Computed values

1. Sr3Ir3Ga8 (Immm): r2SCAN ω_p 3.34 eV, RMS Fermi velocity 4.35 ×10⁵ m/s, ρ·λ 20.8 ×10⁻¹⁶ Ω m², min. plasma freq. 3.02 eV, highest plasma frequency ω_p in any direction 3.65 eV, ρλ along the most favorable axis 17.0 ×10⁻¹⁶ Ω m²
2. Ir4NaP12 (Im-3): r2SCAN ω_p 1.71 eV, RMS Fermi velocity 1.78 ×10⁵ m/s, ρ·λ 35.2 ×10⁻¹⁶ Ω m²
3. In2Zr2Hf3 (C2/m): r2SCAN ω_p 2.54 eV, RMS Fermi velocity 2.84 ×10⁵ m/s, ρ·λ 23.7 ×10⁻¹⁶ Ω m², min. plasma freq. 2.38 eV, highest plasma frequency ω_p in any direction 2.72 eV, ρλ along the most favorable axis 20.8 ×10⁻¹⁶ Ω m²
4. CuFe4Nb (F-43m): r2SCAN ω_p 3.31 eV, RMS Fermi velocity 2.20 ×10⁵ m/s, ρ·λ 12.0 ×10⁻¹⁶ Ω m², current spin polarisation P 6 %
5. BiCu4Ba2Sb3 (P-4m2): r2SCAN ω_p 4.46 eV, RMS Fermi velocity 7.74 ×10⁵ m/s, ρ·λ 20.6 ×10⁻¹⁶ Ω m², min. plasma freq. 2.22 eV, highest plasma frequency ω_p in any direction 5.23 eV, ρλ along the most favorable axis 15.4 ×10⁻¹⁶ Ω m²
6. Ba8PdO2 (C2/m): r²SCAN+rVV10 ω_p 1.40 eV, RMS Fermi velocity 2.47 ×10⁵ m/s, ρ·λ 66.1 ×10⁻¹⁶ Ω m², min. plasma freq. 1.16 eV, highest plasma frequency ω_p in any direction 1.70 eV, ρλ along the most favorable axis 47.6 ×10⁻¹⁶ Ω m²
7. Al13Pd2 (P-1): r2SCAN ω_p 6.35 eV, RMS Fermi velocity 8.35 ×10⁵ m/s, ρ·λ 11.1 ×10⁻¹⁶ Ω m², min. plasma freq. 5.78 eV, highest plasma frequency ω_p in any direction 7.02 eV, ρλ along the most favorable axis 9.39 ×10⁻¹⁶ Ω m²
8. Ga2In4Ca (P4/nbm): r2SCAN ω_p 4.56 eV, RMS Fermi velocity 8.36 ×10⁵ m/s, ρ·λ 21.0 ×10⁻¹⁶ Ω m², min. plasma freq. 3.34 eV, highest plasma frequency ω_p in any direction 5.06 eV, ρλ along the most favorable axis 17.4 ×10⁻¹⁶ Ω m²
9. Ni2ThGe2 (I4/mmm): r2SCAN ω_p 4.85 eV, RMS Fermi velocity 5.55 ×10⁵ m/s, ρ·λ 12.1 ×10⁻¹⁶ Ω m², min. plasma freq. 4.26 eV, highest plasma frequency ω_p in any direction 5.86 eV, ρλ along the most favorable axis 9.05 ×10⁻¹⁶ Ω m²
10. LaTi2Sn (Cmcm): r2SCAN ω_p 1.61 eV, RMS Fermi velocity 2.20 ×10⁵ m/s, ρ·λ 47.2 ×10⁻¹⁶ Ω m², min. plasma freq. 1.49 eV, highest plasma frequency ω_p in any direction 1.72 eV, ρλ along the most favorable axis 40.0 ×10⁻¹⁶ Ω m²
11. NbTiCAs (P63mc): r2SCAN ω_p 2.55 eV, RMS Fermi velocity 4.12 ×10⁵ m/s, ρ·λ 35.6 ×10⁻¹⁶ Ω m², min. plasma freq. 2.46 eV, highest plasma frequency ω_p in any direction 2.72 eV, ρλ along the most favorable axis 35.5 ×10⁻¹⁶ Ω m²
12. Al5Ag4 (Cm): r2SCAN ω_p 6.62 eV, RMS Fermi velocity 9.72 ×10⁵ m/s, ρ·λ 11.6 ×10⁻¹⁶ Ω m², min. plasma freq. 5.81 eV, highest plasma frequency ω_p in any direction 7.19 eV, ρλ along the most favorable axis 10.1 ×10⁻¹⁶ Ω m²
13. PbTl2Pd3Ca3 (Amm2): r2SCAN ω_p 3.94 eV, RMS Fermi velocity 5.84 ×10⁵ m/s, ρ·λ 20.9 ×10⁻¹⁶ Ω m², min. plasma freq. 3.71 eV, highest plasma frequency ω_p in any direction 4.19 eV, ρλ along the most favorable axis 18.3 ×10⁻¹⁶ Ω m²
14. HfCrAl4 (Pmma): r2SCAN ω_p 2.38 eV, RMS Fermi velocity 3.07 ×10⁵ m/s, ρ·λ 28.8 ×10⁻¹⁶ Ω m², min. plasma freq. 1.91 eV, highest plasma frequency ω_p in any direction 2.67 eV, ρλ along the most favorable axis 24.3 ×10⁻¹⁶ Ω m²
15. PdW2Ta3 (P4/mmm): r2SCAN ω_p 4.49 eV, RMS Fermi velocity 3.93 ×10⁵ m/s, ρ·λ 10.8 ×10⁻¹⁶ Ω m², min. plasma freq. 4.39 eV, highest plasma frequency ω_p in any direction 4.67 eV, ρλ along the most favorable axis 10.4 ×10⁻¹⁶ Ω m²
16. Sc6C2S (P-31m): r2SCAN ω_p 2.06 eV, RMS Fermi velocity 2.05 ×10⁵ m/s, ρ·λ 25.7 ×10⁻¹⁶ Ω m², min. plasma freq. 1.94 eV, highest plasma frequency ω_p in any direction 2.27 eV, ρλ along the most favorable axis 22.3 ×10⁻¹⁶ Ω m²
17. MgSc8 (Fmmm): r2SCAN ω_p 1.69 eV, RMS Fermi velocity 1.96 ×10⁵ m/s, ρ·λ 35.8 ×10⁻¹⁶ Ω m², min. plasma freq. 1.39 eV, highest plasma frequency ω_p in any direction 1.99 eV, ρλ along the most favorable axis 26.8 ×10⁻¹⁶ Ω m²
18. MoCr2 (Fd-3m): r2SCAN ω_p 3.48 eV, RMS Fermi velocity 2.15 ×10⁵ m/s, ρ·λ 9.96 ×10⁻¹⁶ Ω m²
19. CoFeCaGe2 (I-4m2): r2SCAN ω_p 2.38 eV, RMS Fermi velocity 2.71 ×10⁵ m/s, ρ·λ 25.1 ×10⁻¹⁶ Ω m², min. plasma freq. 1.15 eV, highest plasma frequency ω_p in any direction 2.80 eV, ρλ along the most favorable axis 18.4 ×10⁻¹⁶ Ω m²
20. FeZrP (P-62m): r2SCAN ω_p 1.94 eV, RMS Fermi velocity 2.54 ×10⁵ m/s, ρ·λ 36.2 ×10⁻¹⁶ Ω m², min. plasma freq. 1.29 eV, highest plasma frequency ω_p in any direction 2.83 eV, ρλ along the most favorable axis 18.6 ×10⁻¹⁶ Ω m²
21. AlOs2Sc3 (P4/mmm): r2SCAN ω_p 4.64 eV, RMS Fermi velocity 5.58 ×10⁵ m/s, ρ·λ 13.9 ×10⁻¹⁶ Ω m², min. plasma freq. 3.18 eV, highest plasma frequency ω_p in any direction 5.22 eV, ρλ along the most favorable axis 11.1 ×10⁻¹⁶ Ω m²
22. Cs4PaO5 (I4): r²SCAN+rVV10 ω_p 0.69 eV, RMS Fermi velocity 0.78 ×10⁵ m/s, ρ·λ 89.5 ×10⁻¹⁶ Ω m², min. plasma freq. 0.43 eV, highest plasma frequency ω_p in any direction 0.79 eV, ρλ along the most favorable axis 73.2 ×10⁻¹⁶ Ω m²
23. Sn5Pd6Ca3 (Pmmn): r2SCAN ω_p 3.46 eV, RMS Fermi velocity 4.71 ×10⁵ m/s, ρ·λ 21.2 ×10⁻¹⁶ Ω m², min. plasma freq. 2.63 eV, highest plasma frequency ω_p in any direction 4.59 eV, ρλ along the most favorable axis 13.2 ×10⁻¹⁶ Ω m²
24. BaCd (Pm-3m): r2SCAN ω_p 4.61 eV, RMS Fermi velocity 6.64 ×10⁵ m/s, ρ·λ 15.8 ×10⁻¹⁶ Ω m²